First-principles data

[r2SCAN] amorphous In-Ga oxide (In:Ga = 1:2), In atom (neighbours O at 2.06, 2.07 and 2.10 Å; H at 1.72 Å; nearest metal Ga at 2.89 Å; 1.72 Å from the defect) at interstitial H (charge -1; as H on metal; nearest metals In at 1.7 Å, In at 2.3 Å, Ga at 3.0 Å, In at 3.1 Å and Ga at 3.1 Å) (remark: not checked against measurements; a learned potential made the glass; usually not the lowest form at this charge; without the cell's charged background, about 0.2 eV higher per unit of positive charge; with the core hole its sign may differ): initial-state In 1s core-level shift (CLS) from the mean In binding energy in the defect-free film = 0.33 eV, initial-state contribution to the In 1s binding energy shift, referenced to the same atom with no defect present = -0.13 eV